When an O atom (bonded to 1 In and 2 Zn; 3.90 Å from the defect) at interstitial H (charge +1; as a hydroxyl; nearest metals Ga at 2.5 Å, Zn at 2.6 Å, Ga at 2.7 Å, In at 2.7 Å and In at 2.8 Å) in amorphous In-Ga-Zn-O (In:Ga:Zn = 1:1:2) is calculated with DFT-r2SCAN (remark: such values missed their lab check; a learned potential made the glass; includes a lasting rearrangement of the glass), the quadrupole coupling C_Q of ¹⁷O is 5.27 MHz and the field-gradient asymmetry η is 0.29. We ran DFT-HSE06 on B on Si's site next to O on N's site in Si2N2O (Cmc21) (charge -1, spin 1/2, about C1 symmetry, nucleus: N with 1 B at 1.54 Å and 2 Si at 1.69 to 1.71 Å, 1.54 Å from the atom with the most spin) (remark: this charge is never the stable one) and found that its net p spin on the atom (in its PAW sphere) is 0.020 electrons. When tantalum replacing hafnium (Ta$_{Hf}$) in ordered Hf$_{0.5}$Zr$_{0.5}$O$_2$ (No. 7) (polar o-phase, alternating Hf and Zr (001) layers, charge state -1, total spin S = 1, near-C1 point symmetry) is calculated with DD-PBE0 on HSE06 geometries, the net spin on all the Hf atoms is 0.06 electrons, the net spin on all the O atoms is 0.51 electrons, the net spin on all the Ta atoms is 1.24 electrons and the net spin on all the Zr atoms is 0.19 electrons. We ran DD-r²SCAN on zinc replacing aluminum next to a nitrogen vacancy (Zn$_{Al}$–V$_{N}$) in wurtzite aluminum nitride (No. 186) (net magnetization 0 μB (q = +2), 1 μB (q = +1)) (remark: such barriers missed their lab check, and real ones can be far lower) and found that its classical capture barrier from the configuration-coordinate curves (hole capture at charge +1) is 0.11 eV and its Marcus capture barrier (hole capture at charge +1) is 0.08 eV. When Y on Zr's site in monoclinic ZrO2 (P21/c) (charge +1, spin 1, about C1 symmetry, nucleus: O with 2 Zr at 2.01 to 2.14 Å and 1 Y at 2.17 Å, 2.83 Å from the atom with the most spin) is calculated with DD-PBE0 on HSE06 geometries (remark: a lower, rearranged state exists), the isotropic ¹⁷O hyperfine coupling a is -3.47 MHz, the axial ¹⁷O hyperfine coupling b (A∥ = a + 2b) is -3.17 MHz, the quadrupole coupling eQVzz/h of ¹⁷O is -0.80 MHz and the net spin on the atom (in its Voronoi cell) is 0.040 electrons. When B on Sb's site in Al4Sb3As (P-43m) (an ordered alloy) is calculated with r²SCAN+rVV10, the distance from the B atom to its nearest neighbour, Al (charge -1) is 2.13 Å and the displacement of the B atom from the lattice site (charge -1) is 0.02 Å. When substitutional aluminum next to substitutional nitrogen (Al$_{C}$–N$_{C}$) in diamond (carbon) (charge +1, spin 1/2, about Cs symmetry, nucleus: C with 4 C at 1.53 to 1.54 Å, 2.37 Å from the atom with the most spin, mean of 2 alike) is calculated with r²SCAN on HSE06 geometries (remark: probably depends on the cell's size; in a test radical the isotropic part was over 25% off the all-electron value), the isotropic ¹³C hyperfine coupling a is 7.46 MHz and the axial ¹³C hyperfine coupling b (A∥ = a + 2b) is 3.60 MHz. When manganese replacing gallium next to phosphorus replacing nitrogen (Mn$_{Ga}$–P$_{N}$) in wurtzite gallium nitride (No. 186) (charge +1, Cs but nearly C3v symmetry, atom: the defect's P, with 1 Mn and 3 Ga as neighbours) is calculated with DFT-r2SCAN, the single-atom (Einstein) wavenumber (stiffest axis, with all other atoms held) is 411 cm-1, the single-atom (Einstein) wavenumber (middle axis, with all other atoms held) is 397 cm-1 and the single-atom (Einstein) wavenumber (softest axis, with all other atoms held) is 396 cm-1. When C on Mg's site in Mg3CdTe4 (P-43m) (an ordered alloy, with the pure elements as reservoirs) is calculated with rev-vdW-DF2 with HSE06 band edges (remark: not checked against measurements), the formation energy with Fermi level in mid gap is 6.47 eV and the most stable charge with Fermi level in mid gap is 0.00 e. When an ordered monolayer of the sulfonic acid C10H5F17O3S (R-SO3H → RSO3* + ½ H2, R = 1H,1H,2H,2H-perfluorodecyl) on clean Al(111) single-crystal surface is calculated with BEEF-vdW on rev-vdW-DF2 geometries (remark: this kind of calculation missed its lab check), the packing density with the lowest energy per molecule (out of 2.42, 2.9 and 3.63) is 3.63 molecules/nm². We ran DFT-r2SCAN on S substituting for Si at the coincidence interface of tetragonal MoSi2(110) with TiN(001) (substituting on the most open Si site, one solute atom per 1.06 nm², matched at 6:12 surface cells, rotated by 1.7°, TiN strained by 2.7% and -3.8%) (remark: not checked against measurements; an idealized interface, with no sites tried inside the TiN) and found that its segregation energy from a substitutional site in bulk MoSi2 (negative if bound) is -1.32 eV. We ran binary-encounter-Bethe (BEB) theory on G0W0 levels//ωB97X-D3(BJ) on gaseous Sb(SiMe3) (name: (trimethylsilyl)antimony) (remark: not checked against measurements) and found that its total electron-impact ionization cross section at 10 eV is 0.969 Å², its total electron-impact ionization cross section at 12 eV is 2.35 Å², its total electron-impact ionization cross section at 15 eV is 4.75 Å², its total electron-impact ionization cross section at 20 eV is 9.39 Å², its total electron-impact ionization cross section at 30 eV is 15.1 Å² and its total electron-impact ionization cross section at 50 eV is 18.6 Å².